With optB86b-vdW, we obtain for a bilayer of BiTeCl (Te-Bi-Cl from the bottom) on BiTeCl (Cl-Bi-Te from the bottom) sliding from AcB CbA to AcB AcB stacking (sites lettered from the bottom, anions in capitals) (remark: not checked against measurements; sensitive to the choice of valence shells) an interlayer binding energy (in AcB AcB stacking) of 19.48 meV/Å², a sliding barrier (out of AcB AcB stacking) of 32.07 meV per unit cell, a sliding barrier per area (out of AcB AcB stacking) of 2.064 meV/Å², a sliding barrier (out of AcB CbA stacking) of 15.79 meV per unit cell and a peak interlayer shear stress (out of AcB AcB stacking) of 414 MPa. Calculations on a bilayer of SnSSe (Se-Sn-S from the bottom) on HfSe2 sliding from AbC AbC to AbC BcA stacking (sites lettered from the bottom, anions in capitals, strained to a common lattice) with r2SCAN+rVV10 (remark: not checked against measurements) yield an interlayer binding energy, AbC AbC stacking of 16.86 meV Å⁻², a sliding activation energy out of AbC AbC stacking of 20.43 meV per unit cell, an interlayer sliding barrier per area (AbC AbC start) of 1.685 meV Å⁻², a sliding barrier starting from the AbC BcA stacking configuration of 8.53 meV per unit cell and a theoretical interlayer shear strength, sliding out of AbC AbC stacking of 349 MPa. Calculations on an AbA CaC AbA BcB CbC-stacked 5-layer WSe₂ (sites lettered from the bottom, anions in capitals) with rev-vdW-DF2 (remark: not checked against measurements; sensitive to the choice of valence shells) yield an interlayer binding energy per interface of 22.63 meV Å⁻². With optB86b-vdW, we obtain for monolayer H-MoTe₂ on a polar CuBiP₂S₆ monolayer (√3×√3 on 1×1 cells, rotated by 30°, the polar layer strained to fit, the polar layer's dipole away from H-MoTe2, which lies on its side without the Cu) (remark: not checked against measurements; sensitive to the choice of valence shells) an interlayer binding energy of 22.42 meV Å⁻² and an interlayer distance between facing atomic planes of 3.310 angstrom. Calculations on the bilayer of one GaSe-type AlTe layer on one polar α-In₂Se₃-type In₂S₃ layer (1×1 on 1×1 cells, the polar layer strained to fit, the polar layer's dipole away from GaSe-type AlTe, which lies on its sixfold side) with rev-vdW-DF2 (remark: not checked against measurements; rough, as the gap is nearly or fully closed; sensitive to the choice of valence shells) yield an interlayer binding energy of 19.91 meV Å⁻² and an interlayer distance between facing atomic planes of 2.930 angstrom. Calculations on a bilayer of PtSSe (Se-Pt-S from the bottom) on PtS2 sliding from AbC AbC to AbC BcA stacking (sites lettered from the bottom, anions in capitals, strained to a common lattice) with LDA (remark: not checked against measurements; the LDA lacks long-range dispersion) yield an interlayer binding energy, AbC AbC stacking of 17.58 meV Å⁻². With optB86b-vdW, we obtain for an antiparallel bilayer of GaSe-type InTe sliding from AbbA BaaB to AbbA CbbC stacking (sites lettered from the bottom, anions in capitals) (remark: not checked against measurements; sensitive to the choice of valence shells) an interlayer binding energy (in AbbA CbbC stacking) of 18.59 meV/Å², a sliding energy barrier out of the AbbA CbbC stacking of 31.10 meV per unit cell, a sliding barrier per area (out of AbbA CbbC stacking) of 1.934 meV/Å², a sliding energy barrier per cell from AbbA BaaB stacking of 20.72 meV per unit cell and a peak interlayer shear stress (out of AbbA CbbC stacking) of 394 MPa. Calculations on a SnSe₂-supported ZrSSe layer (Se-Zr-S bottom to top) under the AbC AcB → AbC BaC sliding transition (sites lettered from the bottom, anions in capitals, strained to a common lattice) with r2SCAN+rVV10 (remark: not checked against measurements) yield an interlayer binding energy in AbC BaC stacking of 16.62 meV Å⁻², a sliding barrier per cell (AbC BaC start) of 18.98 meV per unit cell, an area-normalized sliding barrier from AbC BaC stacking of 1.539 meV Å⁻², a sliding barrier per cell (AbC AcB start) of 9.28 meV per unit cell and a maximum restoring shear stress for interlayer sliding away from AbC BaC stacking of 332 MPa. Calculations on WS₂, 6 layers, AbA CaC AbA BcB AbA BcB stacking (sites lettered from the bottom, anions in capitals) with r2SCAN+rVV10 (remark: not checked against measurements) yield an interlayer binding energy per interface of 22.39 meV Å⁻². Calculations on a bilayer of GaSe-type Ga2SSe (S-Ga-Ga-Se from the bottom) on SnS2 sliding from AbC AbbA to AbC BccB stacking (sites lettered from the bottom, anions in capitals, strained to a common lattice) with LDA (remark: not checked against measurements; the LDA lacks long-range dispersion) yield an interlayer binding energy (in AbC AbbA stacking) of 9.75 meV/Å². Calculations on a parallel MgBr₂ (top)/HfSe₂ (bottom) bilayer along the AbC AbC → AbC BcA sliding path (sites lettered from the bottom, anions in capitals, strained to a common lattice) with LDA (remark: not checked against measurements; the LDA lacks long-range dispersion) yield an interlayer binding energy, AbC AbC stacking of 9.12 meV Å⁻². Calculations on 5L-MoS₂ in the AbA/BaB/AbA/BaB/AbA configuration (sites lettered from the bottom, anions in capitals) with rev-vdW-DF2 (remark: not checked against measurements; this method probably binds layers somewhat too strongly) yield an interlayer binding energy per interface of 22.77 meV Å⁻². With rev-vdW-DF2, we obtain for a bilayer of α-In₂Se₃-type Ga₂Te₃, upper layer fourfold side up and lower layer fourfold side down, sliding from AbBcA BaCcB to AbBcA CbAaC stacking (sites lettered from the bottom, anions in capitals) (remark: not checked against measurements; rough, as the gap is nearly or fully closed; a layer's own planes slip at some shifts, so it may keep its form only by symmetry; sensitive to the choice of valence shells) an interlayer binding energy of 20.13 meV Å⁻².